Simulation summary

gallium tin sulfide Ga₂Sn₂S₅ (Pna2₁) by r2SCAN -> stiffness matrix element C11 58.1 GPa, stiffness matrix element C12 8.5 GPa, stiffness matrix element C13 14.6 GPa, stiffness matrix element C22 50.1 GPa, stiffness matrix element C23 19.4 GPa, stiffness matrix element C33 51.8 GPa